{"formula": "BaRh3P2", "sg": "C2/m", "xc": "r²SCAN", "absorption cross section per particle volume (C_abs/V) for a small sphere immersed in water, 400 to 700 nm [μm²/μm³]": 18, "absorption cross section per particle volume (C_abs/V) for a small sphere immersed in water, 700 to 1350 nm [μm²/μm³]": 5.6}
{"formula": "HfRhGa4", "sg": "Cmcm", "xc": "r²SCAN", "absorption cross section per particle volume (C_abs/V) for a small sphere immersed in water, 400 to 700 nm [μm²/μm³]": 11, "absorption cross section per particle volume (C_abs/V) for a small sphere immersed in water, 700 to 1350 nm [μm²/μm³]": 4.0}
{"formula": "RhPt2Bi4", "sg": "C2/m", "xc": "r²SCAN", "absorption cross section per particle volume (C_abs/V) for a small sphere immersed in water, 400 to 700 nm [μm²/μm³]": 15, "absorption cross section per particle volume (C_abs/V) for a small sphere immersed in water, 700 to 1350 nm [μm²/μm³]": 3.6}
{"formula": "ordered PdSn0.5Ge0.5", "sg": "P21/m", "xc": "r²SCAN", "absorption cross section per particle volume (C_abs/V) for a small sphere immersed in water, 400 to 700 nm [μm²/μm³]": 15, "absorption cross section per particle volume (C_abs/V) for a small sphere immersed in water, 700 to 1350 nm [μm²/μm³]": 5.0}
{"formula": "Cu3Ag2Au3", "sg": "Immm", "xc": "r²SCAN", "absorption cross section per particle volume (C_abs/V) for a small sphere immersed in water, 400 to 700 nm [μm²/μm³]": 31, "absorption cross section per particle volume (C_abs/V) for a small sphere immersed in water, 700 to 1350 nm [μm²/μm³]": 1.2}
{"formula": "La2MgZn4Ge3", "sg": "P-4m2", "xc": "r²SCAN", "absorption cross section per particle volume (C_abs/V) for a small sphere immersed in water, 400 to 700 nm [μm²/μm³]": 11, "absorption cross section per particle volume (C_abs/V) for a small sphere immersed in water, 700 to 1350 nm [μm²/μm³]": 5.0}
{"formula": "Pd8Cu2Sn", "sg": "C2/m", "xc": "r²SCAN", "absorption cross section per particle volume (C_abs/V) for a small sphere immersed in water, 400 to 700 nm [μm²/μm³]": 18, "absorption cross section per particle volume (C_abs/V) for a small sphere immersed in water, 700 to 1350 nm [μm²/μm³]": 4.2}
{"formula": "VW5Al2", "sg": "P-4m2", "xc": "r²SCAN", "absorption cross section per particle volume (C_abs/V) for a small sphere immersed in water, 400 to 700 nm [μm²/μm³]": 9.3, "absorption cross section per particle volume (C_abs/V) for a small sphere immersed in water, 700 to 1350 nm [μm²/μm³]": 3.3}
{"formula": "Ti2NiGa", "sg": "P4/mmm", "xc": "r²SCAN", "absorption cross section per particle volume (C_abs/V) for a small sphere immersed in water, 400 to 700 nm [μm²/μm³]": 12, "absorption cross section per particle volume (C_abs/V) for a small sphere immersed in water, 700 to 1350 nm [μm²/μm³]": 5.5}
{"formula": "LaNiIn", "sg": "P-62m", "xc": "r²SCAN", "absorption cross section per particle volume (C_abs/V) for a small sphere immersed in water, 400 to 700 nm [μm²/μm³]": 16, "absorption cross section per particle volume (C_abs/V) for a small sphere immersed in water, 700 to 1350 nm [μm²/μm³]": 5.1}
{"formula": "HfCuSn2", "sg": "P4/nmm", "xc": "r²SCAN", "absorption cross section per particle volume (C_abs/V) for a small sphere immersed in water, 400 to 700 nm [μm²/μm³]": 11, "absorption cross section per particle volume (C_abs/V) for a small sphere immersed in water, 700 to 1350 nm [μm²/μm³]": 5.2}
{"formula": "Sr2FeAlO6", "sg": "P4/mmm", "xc": "r²SCAN+U", "absorption cross section per particle volume (C_abs/V) for a small sphere immersed in water, 400 to 700 nm [μm²/μm³]": 20, "absorption cross section per particle volume (C_abs/V) for a small sphere immersed in water, 700 to 1350 nm [μm²/μm³]": 18}
{"formula": "NdPdZn", "sg": "P-62m", "xc": "r²SCAN", "absorption cross section per particle volume (C_abs/V) for a small sphere immersed in water, 400 to 700 nm [μm²/μm³]": 21, "absorption cross section per particle volume (C_abs/V) for a small sphere immersed in water, 700 to 1350 nm [μm²/μm³]": 5.8}
{"formula": "Ba2AuGaP", "sg": "P21/m", "xc": "r²SCAN+rVV10", "absorption cross section per particle volume (C_abs/V) for a small sphere immersed in water, 400 to 700 nm [μm²/μm³]": 15, "absorption cross section per particle volume (C_abs/V) for a small sphere immersed in water, 700 to 1350 nm [μm²/μm³]": 8.6}
{"formula": "ScHfRu2", "sg": "P4/mmm", "xc": "r²SCAN", "absorption cross section per particle volume (C_abs/V) for a small sphere immersed in water, 400 to 700 nm [μm²/μm³]": 11, "absorption cross section per particle volume (C_abs/V) for a small sphere immersed in water, 700 to 1350 nm [μm²/μm³]": 8.4}
{"formula": "BaAu2", "sg": "I41/amd", "xc": "r²SCAN", "absorption cross section per particle volume (C_abs/V) for a small sphere immersed in water, 400 to 700 nm [μm²/μm³]": 26, "absorption cross section per particle volume (C_abs/V) for a small sphere immersed in water, 700 to 1350 nm [μm²/μm³]": 7.2}
{"formula": "Mg2NiIr", "sg": "Fm-3m", "xc": "r²SCAN", "absorption cross section per particle volume (C_abs/V) for a small sphere immersed in water, 400 to 700 nm [μm²/μm³]": 24, "absorption cross section per particle volume (C_abs/V) for a small sphere immersed in water, 700 to 1350 nm [μm²/μm³]": 4.5}
{"formula": "NiAl5", "sg": "I4/mcm", "xc": "r²SCAN", "absorption cross section per particle volume (C_abs/V) for a small sphere immersed in water, 400 to 700 nm [μm²/μm³]": 7.6, "absorption cross section per particle volume (C_abs/V) for a small sphere immersed in water, 700 to 1350 nm [μm²/μm³]": 3.1}
{"formula": "La5SbSe4", "sg": "Immm", "xc": "r²SCAN+rVV10", "absorption cross section per particle volume (C_abs/V) for a small sphere immersed in water, 400 to 700 nm [μm²/μm³]": 18, "absorption cross section per particle volume (C_abs/V) for a small sphere immersed in water, 700 to 1350 nm [μm²/μm³]": 25}
{"formula": "Ca8Mg2Pd", "sg": "C2/m", "xc": "r²SCAN", "absorption cross section per particle volume (C_abs/V) for a small sphere immersed in water, 400 to 700 nm [μm²/μm³]": 59, "absorption cross section per particle volume (C_abs/V) for a small sphere immersed in water, 700 to 1350 nm [μm²/μm³]": 5.4}
{"formula": "PdTeSe", "sg": "P21/m", "xc": "r²SCAN", "absorption cross section per particle volume (C_abs/V) for a small sphere immersed in water, 400 to 700 nm [μm²/μm³]": 14, "absorption cross section per particle volume (C_abs/V) for a small sphere immersed in water, 700 to 1350 nm [μm²/μm³]": 3.5}
{"formula": "Zr5Si2As", "sg": "I4/mcm", "xc": "r²SCAN", "absorption cross section per particle volume (C_abs/V) for a small sphere immersed in water, 400 to 700 nm [μm²/μm³]": 14, "absorption cross section per particle volume (C_abs/V) for a small sphere immersed in water, 700 to 1350 nm [μm²/μm³]": 6.3}
{"formula": "MgHfZr2N", "sg": "P4/mmm", "xc": "r²SCAN", "absorption cross section per particle volume (C_abs/V) for a small sphere immersed in water, 400 to 700 nm [μm²/μm³]": 15, "absorption cross section per particle volume (C_abs/V) for a small sphere immersed in water, 700 to 1350 nm [μm²/μm³]": 5.7}
{"formula": "ScHfGa4", "sg": "Immm", "xc": "r²SCAN", "absorption cross section per particle volume (C_abs/V) for a small sphere immersed in water, 400 to 700 nm [μm²/μm³]": 11, "absorption cross section per particle volume (C_abs/V) for a small sphere immersed in water, 700 to 1350 nm [μm²/μm³]": 5.0}